| Compound | Symmetry | Case | Theory | Energy relative to the R3m structure [meV/atom] |
|---|---|---|---|---|
| 6H-CSi | P6_3mc | starting from the P63mc structure | r²SCAN | -0.84 |